Within r²SCAN+D3(BJ), Na at the Ag position in chalcopyrite AgInSe2 in I-42d, No. 122 (1 out of 8) is found to have a substitution energy of -1.81 eV.